surface reaction AlHBr* → AlBr* + H* on aluminum-terminated D023-ZrAl3(110) by optB88-vdW//rev-vdW-DF2 (remark: the same calculation in rev-vdW-DF2 missed its lab check) => ETS − EIS, with the adsorbed reactant as initial state 0.29 eV
In vacancy near the Al2O3/cation-terminated In0.5Ga0.5As(001) interface, 0.3 Å into the In0.5Ga0.5As from interface 2, the lower cation-terminated (001) face of In0.5Ga0.5As against Al2O3, at a site bonded to 2 As + 3 O, Fermi level at the VBM of In0.5Ga0.5As, against tetragonal In by HISS (remark: one site in one model; the defect moves or rebonds away from this site; includes a wider rearrangement of the stack; not converged with the cell's size; a hybrid's energy for a metal is a doubtful reference; not checked against measurements) => E_form(q = +1) 2.38 eV